When one H2O molecule in low-density amorphous form of SiO₂ (saddle point at a single cell's diffusion bottleneck, whose center is 3.02 Å from the closest atom of the guest-free glass, closest contact d(H–O) = 2.19 Å) is calculated with r2SCAN+rVV10 (remark: the glass is a bond-switching model; what the saddle joins is unconfirmed; a lower path may be missing; the top is approximate, as no saddle converged), the harmonic wavenumber of the guest with the glass held still (highest mode) is 3860 cm-1, the harmonic wavenumber of the guest with the glass held still (2nd highest mode) is 3760 cm-1, the harmonic wavenumber of the guest with the glass held still (3rd highest mode) is 1620 cm-1, the harmonic wavenumber of the guest with the glass held still (4th highest mode) is 340 cm-1, the harmonic wavenumber of the guest with the glass held still (5th highest mode) is 310 cm-1 and the harmonic wavenumber of the guest with the glass held still (6th highest mode) is 200 cm-1. We ran r2SCAN+rVV10 on one CH4 molecule in organosilicate glass (SiCOH) with CH3/Si = 1 (Si₂₂C₂₂O₃₃H₆₆ model) (lowest-energy interstitial site of one cell, centre 2.1 Å from the nearest pristine host atom, shortest nonbonded contact H···H 2.43 Å, static configuration) (remark: the glass is a bond-switching model) and found that its harmonic wavenumber of the guest with the glass held still (7th highest mode) is 1320 cm-1, its harmonic wavenumber of the guest with the glass held still (8th highest mode) is 1320 cm-1, its harmonic wavenumber of the guest with the glass held still (9th highest mode) is 1310 cm-1, its harmonic wavenumber of the guest with the glass held still (10th highest mode) is 280 cm-1, its harmonic wavenumber of the guest with the glass held still (11th highest mode) is 210 cm-1 and its harmonic wavenumber of the guest with the glass held still (12th highest mode) is 160 cm-1.